Computed values

- CaMgLaPt2 in F222: WC (remark: doubtful: it includes the strain energy of another functional's geometry) E_mix (ref. Mg₂LaPt₂ and Ca₂LaPt₂, both I4/mmm) 8.081 meV atom⁻¹